Simulation summary

At the DFT (r2SCAN) level, a S dopant on a C site (site 2 of 2) in orthorhombic Ti3MoC3 (space group Cmcm, orthorhombic) (1 out of 12) shows a length of lattice vector a of 8.736 Å, a b-axis length of 8.544 Å, a c-axis lattice parameter of 4.371 Å, an average distance from the impurity site to the 6 nearest atoms of 2.308 Å and a relative change in volume per atom of 3.551 %.